First-principles data

Task: estimate the r2SCAN result for Mg₃YZn [P2₁/m].
Answer: shear modulus μ 25.2 GPa, modulus of elasticity 64.3 GPa, Poisson coefficient 0.28, calculated density 3.28 g/cm³, bulk modulus 47.9 GPa and A^U 5.4